| formula | system | method | average length of the stretching bonds [Å] |
|---|---|---|---|
| α-cristobalite SiO2(101) with 4.9 single silanols per nm² | band of the O-H stretch of OH bonded to Hf and Si (one mode per cell) at the reacting site before the step O-Hf(OMe)3* + H2S → O-Hf(OMe)2(SH)* + MeOH (earlier: Hf(OMe)4 monomer binds at O-H and loses OMe as MeOH), 1.6 nm² cell | rev-vdW-DF2 | 0.980 |